Formula  Functional  Remark  298 K reaction enthalpy [kJ mol⁻¹]
gas-phase reaction ScBr3 + N2H4 → Sc(NH2NH)Br2 + HBr  r²SCAN-D4//ωB97X-D3(BJ)  the same calculation in ωB97M-V missed its lab check on transition metals' reaction enthalpies  18.5